Calculated properties

Formula  Method  Remark  Result
the reaction BBB* → B2* + B* on Ni-terminated δ-Ni2Si(100) (axes b < a < c)  rev-vdW-DF2  the saddle has no imaginary mode on a rigid slab; the surface itself rearranges  transition-state B–B bond length for the bond being broken 2.55 Å; net Bader charge of the adsorbate at the transition state -1.06 e; zero-point energy correction to the forward activation energy -0.04 eV
formation of ring-opened BBB* from cyclo[BBB]* on ruthenium (0001)  rev-vdW-DF2  -  transition-state B–B bond length for the bond being broken 2.13 Å; magnitude of the imaginary vibrational wavenumber at the saddle point, slab kept rigid 258 cm⁻¹; net Bader charge of the adsorbate at the transition state -0.22 e; zero-point energy correction to the forward activation energy -0.02 eV
dissociation of adsorbed BBB into adsorbed B2 and an adsorbed B atom on Si-terminated MnP-type RhSi(011) (axes b < a < c)  rev-vdW-DF2  -  transition-state B–B bond length for the bond being broken 2.34 Å; magnitude of the imaginary vibrational wavenumber at the saddle point, slab kept rigid 115 cm⁻¹; net Bader charge of the adsorbate at the transition state -1.30 e; zero-point energy correction to the forward activation energy -0.01 eV
the reaction B2* → 2 B* on Al-terminated RuAl(100)  rev-vdW-DF2  the saddle has no imaginary mode on a rigid slab  transition-state B–B bond length for the bond being broken 2.58 Å; net Bader charge of the adsorbate at the transition state -3.47 e; zero-point energy correction to the forward activation energy -0.06 eV